Computed values

* AuAg$_{4}$In, (100)-oriented film, film thickness ~13 Å, plane indexed on the ordered lattice: PBEsol lattice parameter a 4.185 Å, b-axis length 5.751 Å, ⟨d$_{NN}$⟩ 2.823 Å, out-of-plane distance between the outermost atoms 11.32 Å
* CrCu$_{8}$ (space group I4/mmm), (001) surface, thickness t = 3.6 Å: PBEsol+DMFT theoretical E$_{g}$ 0.0 eV
* Ba$_{3}$RuCu$_{2}$O$_{9}$ (space group P-3m1), neutral vacancy on the oxygen sublattice (V$_{\mathrm{O}}$) (next to 1 Cu and 1 Ru), 30 atoms/cell: r2SCAN N(E) within ~0.4 eV of E$_{F}$ 0.337 states/eV per atom, max. atomic spin moment m$_{s}$ 1.309 Bohr magnetons
* La3Fe2Cu2Si4 (space group Immm), neutral B interstitial, 33-atom cell: GAM N(E) within ~0.4 eV of E$_{F}$ 0.710 states/eV per atom